Calculated properties

monoclinic HfO2 (space group P21/c, #14), Cu interstitial (Cu_i), in its lowest form at each charge; HSE06 (remark: not checked against measurements); transition level above the valence band top at a hydrostatic volume change of -1.5% (+1/-1): 4.906 eV; transition level above the valence band top at a hydrostatic volume change of +1.5% (+1/-1): 4.815 eV; transition level above the valence band top at -2% biaxial strain in the (001) plane (+1/-1): 5.024 eV; transition level above the valence band top at +2% biaxial strain in the (001) plane (+1/-1): 4.763 eV; transition level above the valence band top at -1% strain under uniaxial stress along [100] (+1/-1): 4.913 eV; transition level above the valence band top at +1% strain under uniaxial stress along [100] (+1/-1): 4.789 eV
an isolated pair of neutral Cd and Hg atoms, lowest electronic state found, head-on collision, by centre-of-mass energy; scalar-relativistic CCSD(T) (remark: not checked against measurements); distance of closest approach (at 1 eV): 2.420 Å; distance of closest approach (at 3 eV): 2.145 Å; distance of closest approach (at 10 eV): 1.847 Å; distance of closest approach (at 30 eV): 1.579 Å; distance of closest approach (at 100 eV): 1.285 Å; distance of closest approach (at 300 eV): 1.019 Å
Ta4N5 (space group I4/m, #87), substitutional Cu impurity at the Ta site (Cu_Ta), rich limits set by the pure elements or spontaneous vacancies, ignoring other compounds; PBEsol on r²SCAN geometries (remark: not checked against measurements); solution energy (Ta-rich, Cu from bulk Cu): 3.88 eV; solution energy (N-rich, Cu from bulk Cu): 1.04 eV
amorphous In-Ga oxide (In:Ga = 2:1), In atom (bonded to 6 O at 2.09 to 2.34 Å), defect-free, quenched sample 1; LAK on r²SCAN geometries (remark: such values missed their lab check, which had only other elements; a learned potential made the glass); quadrupole coupling C_Q of ¹¹⁵In: -149 MHz
Si3N4 (amorphous, surface NH2: 4.3 nm⁻², surface NH: 4.3 nm⁻²), etch step (*N)2SiF2 + HF(g) → (*N)SiF3 + *NH (HF breaking the Si-N back bond, with a neighbouring group of the surface as the proton's relay; once the site has reacted with 1 HF), at the Si that starts bonded to F at 1.59, F at 1.60, N at 1.72 and N at 1.73 Å, whose 1.73 Å bond breaks, 1.16 nm² cell; r²SCAN+rVV10 (remark: its edge-sharing tetrahedra may be unusually reactive; one patch of a glass that a learned potential made; one site of one small amorphous model; the surface is metastable, as it has a lower form); length of the new Si-F bond in the product: 1.58 Å; length of the new N-H bond in the product (shorter of two): 1.01 Å; length of the new N-H bond in the product (longer of two): 1.01 Å
amorphous In-Ga oxide (In:Ga = 3:1), O atom (bonded to 3 In and 1 Ga; 3.63 Å from the defect) at interstitial H (charge +1; as a hydroxyl; nearest metals In at 2.7 Å, In at 2.8 Å, In at 2.8 Å, In at 3.0 Å and In at 3.0 Å); HSE06 on r²SCAN geometries (remark: such values missed their lab check; a learned potential made the glass; includes a lasting rearrangement of the glass); quadrupole coupling C_Q of ¹⁷O: 1.66 MHz
α-cristobalite SiO2(101) with 4.9 single silanols per nm², reaction O-H* + MoOCl4 → O-MoOCl3* + HCl, 1.63 nm² cell, gas at 10 Pa; transition-state theory on optB88-vdW//r²SCAN+rVV10 (remark: r2SCAN+rVV10 missed its lab check on sticking probabilities; a lower path may exist); log10 of the net rate per site in s⁻¹, ignoring competing reactions (150 °C): 2.6; log10 of the net rate per site in s⁻¹, ignoring competing reactions (250 °C): 2.0; log10 of the net rate per site in s⁻¹, ignoring competing reactions (350 °C): 1.6; log10 of the net rate per site in s⁻¹, ignoring competing reactions (450 °C): 1.4
the reaction CH3C(N)NCH(CH)CH2* → CH3C(N)N* + CH2CHCH* on Al/Co-terminated CoAl(110); rev-vdW-DF2 (remark: not checked against measurements); reaction energy (each species adsorbed separately): -0.43 eV
reduced-density amorphous InGaZnO4 (ρ = 5.53 g cm⁻³), O atom (of a hydroxyl; neighbours Zn at 2.05 Å (which has 5 O), In at 2.22 Å (6 O), In at 2.25 Å (6 O); H at 0.967 Å; 0.97 Å from the defect) at interstitial H (charge +1; as a hydroxyl; nearest metals Zn at 2.6 Å, In at 2.7 Å, In at 2.8 Å, Ga at 3.2 Å and Ga at 3.2 Å); r2SCAN (remark: such values missed their lab check; a learned potential made the glass; includes a lasting rearrangement of the glass); quadrupole coupling C_Q of ¹⁷O: -6.55 MHz; field-gradient asymmetry η: 0.22
the gas-phase dissociation RuCpCl(CO)2 → RuCp(CO)2 + Cl; PBE0-D3(BJ)//ωB97X-D3(BJ) (remark: not checked against measurements); bond dissociation energy at 0 K: 3.29 eV
dissociative electron attachment to gas-phase TiOBr2 yielding Br⁻ and TiOBr; ωB97M-V//ωB97X-D3(BJ) (remark: not checked against measurements; unsure, as CCSD(T) disagrees); thermochemical threshold energy at 0 K: 0.37 eV
gaseous SiH3(iPr-amd), name: (N,N'-diisopropylacetamidinato)silane; r²SCAN-D4//ωB97X-D3(BJ) (remark: not checked against measurements); vertical ionization energy: 7.67 eV; adiabatic ionization energy (the cation is rearranged): 6.90 eV
AlN(10-10) with every surface Al capped by one NH2 and every surface N by one H, reaction N-AlMe2* + NH2 → N-AlMe(CH2)* + NH3 (hydrogen abstraction by a radical; following N-H* + AlMe3 → N-AlMe2* + CH4; the grafted Al is bonded to one N and one NH2 of the surface), 0.93 nm² cell; r²SCAN+rVV10; highest occupied level of the slab (after the step, with any gaseous product gone, relative to vacuum): -5.34 eV; lowest unoccupied level of the slab (after the step, with any gaseous product gone, relative to vacuum): -2.52 eV; change in the cell's outward dipole (after the step, with any gaseous product gone, from the surface before the step): 0.02 e Å
amorphous indium gallium zinc oxide with an atomic ratio of In:Ga:Zn = 2:1:2, O atom (bonded to 3 In and 1 Zn; 3.23 Å from the defect) at interstitial H (charge +1; as a hydroxyl; nearest metals Zn at 2.5 Å, Zn at 2.6 Å, In at 2.8 Å, Zn at 2.9 Å and Zn at 3.0 Å); HSE06 on r²SCAN geometries (remark: such values missed their lab check; a learned potential made the glass); quadrupole coupling C_Q of ¹⁷O: 0.84 MHz
substitutional nitrogen impurity (N_O) in an amorphous oxide of In and Zn in the atomic ratio 1:5, at an O site originally bonded to Zn at 1.96 Å, Zn at 1.99 Å, Zn at 2.01 Å, Zn at 2.09 Å; HISS (remark: a learned potential made the glass; not checked against measurements, and a related check on crystals missed; one site in one model); reaction energy of filling the O vacancy (negative if favourable) (from ½N2, charge 0 when empty and -1 when filled, Fermi level at the conduction band minimum): -0.05 eV; reaction energy of filling the O vacancy (negative if favourable) (from ½N2, charge +2 when empty and -1 when filled, Fermi level at the conduction band minimum): -0.02 eV
clean ruthenium (0001) surface, reaction Ru(PhEt)(Et-chd) → Ru(PhEt)* + Et-chd* (Ru(PhEt)(Et-chd) = (1-ethyl-1,4-cyclohexadiene)(ethylbenzene)ruthenium) at a full inhibitor layer of (dimethylamino)trimethylsilane (bound by SiMe3(NMe2) → SiC5H14N* + ½ H2; 1.9 per nm²), less one molecule per cell,, 1.57 nm² cell; optB88-vdW//r²SCAN+rVV10 (remark: not checked against measurements; from a constrained structure, not a true saddle; the inhibitors move aside, over an unknown barrier); transition-state energy (relative to the separated reactants): -0.61 eV; activation barrier (from the adsorbed state): 0.60 eV; shift of the transition-state energy by the inhibitor (inhibited less uninhibited surface, each at its best site): 1.20 eV